Calculated properties

| crystal | space group | system | theory | remark | formation energy [eV] |
|---|---|---|---|---|---|
| Zr4ZnGeC2 | P-6m2, #187 | neutral V(C) defect, vs. pure elements, 32 atoms/cell | GGA-PBEsol | doubtful: it includes the strain energy of another functional's geometry | 2.90 |
| Au | Fm-3m | neutral N interstitial, 27-atom cell, from the pure elements | MACE-MPA-0 (machine-learned potential) | - | 3.61 |
| MgCd5S3Se3 | P3m1, #156 | neutral H(i) defect, vs. pure elements, 36 atoms/cell | WC | doubtful: it includes the strain energy of another functional's geometry | 1.48 |
| Ge3Si3N8 | P-6, #174 | neutral V(Ge) defect, vs. pure elements, 28 atoms/cell | WC | doubtful: it includes the strain energy of another functional's geometry | 8.87 |
| SnSi11 | Cm, #8 | neutral Sn(Si) defect (site 7 of 11), Si-rich environment, 36 atoms per supercell | GGA-PBEsol | doubtful: it includes the strain energy of another functional's geometry | -1.17 |
| AlBNP | P-6m2, #187 | neutral V(P) defect, vs. pure elements, 48 atoms/cell | PET-OMat-S+D3(BJ) (machine-learned potential) | - | 5.29 |
| HgIn | R-3m, #166 | neutral O(i) defect, Hg-rich environment, 32 atoms per supercell | LAK | doubtful: it includes the strain energy of another functional's geometry | -2.25 |
| NbWSe4 | P-6m2, #187 | neutral Cu(i) defect, referenced to the elemental phases, 24 atoms per supercell, biaxial ε_∥ = -2.4% in (0001) | PBE+D3(BJ) | - | 0.57 |
| BaSrTi2O6 | R3m, #160 | neutral V(O) defect (5-fold site), vs. pure elements, 30 atoms/cell | AM05 | doubtful: it includes the strain energy of another functional's geometry | 5.29 |
| InGaO3 | Cm, #8 | neutral Ga(In) defect (6-fold site), vs. pure elements, 30 atoms/cell | GGA-PBEsol | - | -0.74 |
| CdHg5Te6 | P31m | neutral Cd-on-Te antisite (site 2 of 3), 36-atom cell, from the pure elements | PET-OMAD-S (machine-learned potential) | - | 1.48 |
| trigonal Se | - | neutral Se(i) defect, vs. pure elements, 27 atoms/cell | PBE+rVV10L | doubtful: it includes the strain energy of another functional's geometry | 2.42 |
| Ti5NbRu6 | I4/mmm, #139 | neutral V(Ti) defect (site 1 of 3), vs. pure elements, 24 atoms/cell | PET-MAD-S 1.6 (machine-learned potential) | - | 3.56 |
| Cd2Zn2SSe3 | Pm, #6 | neutral V(Se) defect (site 3 of 3), vs. pure elements, 32 atoms/cell | optB88-vdW | doubtful: it includes the strain energy of another functional's geometry | 2.86 |
| vacancy-ordered double perovskite Rb2WCl6 | - | neutral V(Rb) defect, vs. pure elements, 36 atoms/cell | SevenNet-0 (machine-learned potential) | - | 2.97 |
| hP12-WB2 | - | neutral V(B) defect (site 3 of 3), B-rich environment, 48 atoms per supercell | GGA-PBEsol | - | 0.03 |
| SnGe2SeTe2 | P3m1 | neutral Sn vacancy, 24-atom cell, from the pure elements | WC | doubtful: it includes the strain energy of another functional's geometry | 1.04 |
| Ga4Se3S | P3m1 | neutral Ga-on-Se antisite (site 1 of 3), 32-atom cell, from the pure elements | LAK | doubtful: it includes the strain energy of another functional's geometry | 3.25 |
| Cu3Au-type PdAu3 | - | neutral Au(Pd) defect, Au-rich environment, 32 atoms per supercell | RPBE | doubtful: it includes the strain energy of another functional's geometry | -0.03 |
| LiGaAsI | R3m, #160 | neutral Ga(i) defect, vs. pure elements, 28 atoms/cell | DFT-LDA | doubtful: it includes the strain energy of another functional's geometry | 1.34 |
| RbZn4As3 | P4/mmm, #123 | neutral As(Zn) defect, vs. pure elements, 32 atoms/cell | GGA-PBEsol | - | 1.64 |
| Ge11Si | P1, #1 | neutral V(Ge) defect (site 2 of 11), Si-rich environment, 24 atoms per supercell | PET-OMat-S (machine-learned potential) | - | 2.38 |
| TaNbC2 | R-3m, #166 | neutral V(Ta) defect, vs. pure elements, 28 atoms/cell | MACE-MPA-0 (machine-learned potential) | - | 4.27 |
| Mg3ZnO4 | Pm-3m, #221 | neutral V(O) defect (next to 6 Mg), vs. pure elements, 32 atoms/cell | GGA-PBEsol | - | 6.76 |
| AlInO3 | R3c, #161 | neutral Al(In) defect, vs. pure elements, 40 atoms/cell | SevenNet-l3i5+D3(BJ) (machine-learned potential) | - | -3.01 |
| LiPd2Sb | Fm-3m, #225 | neutral V(Li) defect, vs. pure elements, 32 atoms/cell | GGA-PBE | - | 1.45 |
| 3R-GaSe | - | neutral Se(Ga) defect (site 2 of 2), Se-rich environment, 28 atoms per supercell | PBE+D3(BJ) | - | 1.69 |
| NbWSe3Te | P3m1, #156 | neutral V(Te) defect, vs. pure elements, 24 atoms/cell | SevenNet-0 (machine-learned potential) | doubtful: it includes the strain energy of another functional's geometry | 1.97 |
| BaSrGa4Te8 | C2, #5 | neutral V(Te) defect (site 2 of 4), vs. pure elements, 28 atoms/cell | PET-OMat-S (machine-learned potential) | - | 1.73 |
| GaAl3O6 | R3, #146 | neutral V(Ga) defect, vs. pure elements, 40 atoms/cell | SevenNet-l3i5 (machine-learned potential) | - | 8.33 |
| γ-MoC | P-6m2 | neutral N interstitial, 36-atom cell, Mo-rich | r²SCAN | - | 3.37 |
| Ge3SiO8 | C2, #5 | neutral O(i) defect, vs. pure elements, 24 atoms/cell | PBE+D3(BJ) | doubtful: it includes the strain energy of another functional's geometry | 1.80 |